We ran DFT-HSE06 on In3AuAl3Ge2 (P-62m) and found that its volume is 20.1 Å³ per atom.

We ran DFT-r2SCAN on HfPtNi4 (F-43m) and found that its unit-cell parameter a is 6.694 angstrom, its density is 13.47 g/cm^3, its average nearest-neighbor distance is 2.493 angstrom, its shortest Hf–X distance (X in the first shell) is 2.777 angstrom and its longest Hf–X distance (X = first-shell neighbor) is 2.899 angstrom.

When Cd4Zn4Se7Te (Pmm2) (+4.5% shear, axes [001] and [100]) is calculated with evGW@r²SCAN, the theoretical Eg is 1.60 eV.

When SrTiAs2O8 (C2/c) (at the lattice parameters of SrTiP2O8) is calculated with DFT-r2SCAN (remark: doubtful), the hole effective mass (harmonic mean over directions) is 1.401 m0.

When MgHg3STe3 (R3m) (at the lattice parameters of MgCd3STe3) is calculated with TPSSh, the theoretical Eg is 0.00 eV.

When VSn3S6Se2 (C2) is calculated with SevenNet-l3i5 (machine-learned potential), the lowest Γ-point phonon frequency excluding acoustic modes (imaginary reported as negative) is 43.49 cm-1.

We ran B1WC on CdCoAl4O8 (F-43m) and found that its theoretical Eg is 3.98 eV.

When ScInGaAlO6 (R3) is calculated with DFT-PBEsol, the elastic stiffness coefficient c33 is 176.2 GPa, the elastic stiffness coefficient c44 is 71.25 GPa, the Voigt-Reuss-Hill Poisson ratio ν_VRH is 0.261, the vL (polycrystal) is 6.673 km s⁻¹, the vt (polycrystal) is 3.793 km s⁻¹ and the Debye temperature (elastic) is 576.4 K.

We ran DFT-PBEsol on CuAu-ordered InGaP2 (+1.2% equibiaxial strain in (001)) and found that its lowest Γ-point phonon frequency excluding acoustic modes (imaginary reported as negative) is 80.16 cm-1.

We ran r²SCAN+D3(BJ) on TaW3S7Te (P3m1) (+3% [11-20] uniaxial strain) and found that its mean density of states in a window of roughly ±0.4 eV centred on EF is 0.196 states/eV per atom, its E_strain is 10.41 meV/atom and its uniaxial tensile stress (negative in compression) is 5.672 GPa.

We ran TASK on Te2Se (P63mc) (+1.5% uniaxial strain along [0001]) (remark: doubtful) and found that its hole effective mass (harmonic mean over directions) is 0.445 m0.

We ran DFT (LDA) on InGeSb (R3m) and found that its mean density of states in a window of roughly ±0.2 eV centred on EF is 0.406 states/eV per atom and its average vF is 8.708 10⁵ m/s.

When Sn7S5Se2 (R-3m) is calculated with PET-OMat-S (machine-learned potential) (remark: without LO-TO splitting), the top zone-centre optical mode is 216 cm-1.

We ran DFT-PBEsol on Ti4AgAl5 (P4/mmm) (+0.8% uniaxial strain along [001]) and found that its reflectance at 589 nm is 52.63 %, its optical constant n at 589 nm is 3.311, its Im(ñ) at 589 nm is 3.062, its optical constant n at 193 nm is 1.289 and its Im(ñ) at 193 nm is 2.622.

When Zr3Se (Cmcm) is calculated with DFT-HSE06, the volume is 20.6 Å³ per atom.

We ran GLLB-SC on K2LiGaF6 (Fm-3m) (pressurized to 2.5 GPa) and found that its CBM effective mass is 0.86 m0.